DFT results

strained cells' levels (r2SCAN, without spin-orbit coupling) predicts that Th3Sb4 (space group I-43d) (temperature: 600, bands: hse06, carriers: electrons, doping: 19) has a CBM deformation potential E_def of 3.1 eV. r2SCAN+rVV10 predicts that PbHg2I3Cl3 (space group R3) has a formation enthalpy of -0.68 eV atom⁻¹.